Simulation summary

zinc-blende GaAs (space group F-43m), vacancy of As, charge 0, spin 1/2, about Cs symmetry, nucleus: As with 4 Ga at 2.45 to 2.49 Å, 2.49 Å from the atom with the most spin by DD-PBE0 on HSE06 geometries (remark: this charge is never the stable one; the isotropic part lacks core polarization) => isotropic ⁷⁵As hyperfine coupling a 104 MHz, axial ⁷⁵As hyperfine coupling b (A∥ = a + 2b) 13.9 MHz
α-quartz SiO₂, Al_Si-As_Si associate, charge -1, spin 1/2, about C1 symmetry, nucleus: As with 4 O at 1.69 to 1.85 Å, part of the defect and with the most spin by PBEsol on HSE06 geometries (remark: this charge is never the stable one; the isotropic part lacks core polarization; in a test radical the isotropic part was over 25% off the all-electron value) => isotropic ⁷⁵As hyperfine coupling a 3824 MHz, axial ⁷⁵As hyperfine coupling b (A∥ = a + 2b) 75.2 MHz
monoclinic HfO2 (space group P21/c), As on O's site, charge +2, spin 1/2, on the O site with 3 Hf at a mean 2.08 Å, about C1 symmetry, nucleus: As with 1 O at 1.91 Å and 3 Hf at 2.56 to 2.83 Å, part of the defect and with the most spin by hybrid DFT (HSE06) (remark: this charge is never the stable one; the isotropic part lacks core polarization; in a test radical the isotropic part was over 25% off the all-electron value) => isotropic ⁷⁵As hyperfine coupling a 188 MHz, axial ⁷⁵As hyperfine coupling b (A∥ = a + 2b) 213 MHz
4H-SiC, As_Si-V_Si associate, 4H polytype, charge -2, spin 1/2, on the quasi-cubic site of Si and the quasi-cubic site of Si, about C1 symmetry, nucleus: As with 4 C at 1.81 to 1.96 Å, part of the defect, 4.87 Å from the atom with the most spin by PBEsol on HSE06 geometries (remark: the isotropic part lacks core polarization; in a test radical the isotropic part was over 25% off the all-electron value) => isotropic ⁷⁵As hyperfine coupling a 4.62 MHz, axial ⁷⁵As hyperfine coupling b (A∥ = a + 2b) 0.73 MHz
diamond cubic Si (space group Fd-3m), As on Si's site next to Pt on Si's site, charge -1, spin 1, about C3v symmetry, nucleus: As with 3 Si at 2.37 Å and 1 Pt at 2.42 Å, part of the defect, 2.42 Å from the atom with the most spin by hybrid DFT (HSE06) (remark: the ground state is unsure; sensitive to the k-mesh; the isotropic part lacks core polarization; in a test radical the isotropic part was over 25% off the all-electron value) => isotropic ⁷⁵As hyperfine coupling a -48.7 MHz, axial ⁷⁵As hyperfine coupling b (A∥ = a + 2b) -1.41 MHz
wurtzite ZnO (space group P63mc), As on O's site, charge 0, spin 1/2, about Cs symmetry, nucleus: As with 4 Zn at 2.33 to 2.35 Å, part of the defect and with the most spin by r2SCAN on HSE06 geometries (remark: the isotropic part lacks core polarization; in a test radical the isotropic part was over 25% off the all-electron value) => isotropic ⁷⁵As hyperfine coupling a -42.5 MHz, axial ⁷⁵As hyperfine coupling b (A∥ = a + 2b) 193 MHz
wurtzite AlN, As_N, charge +3, spin 1/2, about C1 symmetry, nucleus: As with 1 N at 1.97 Å and 4 Al at 2.28 to 2.53 Å, part of the defect and with the most spin by hybrid DFT (HSE06) (remark: the isotropic part lacks core polarization; in a test radical the isotropic part was over 25% off the all-electron value) => isotropic ⁷⁵As hyperfine coupling a -60.7 MHz, axial ⁷⁵As hyperfine coupling b (A∥ = a + 2b) 213 MHz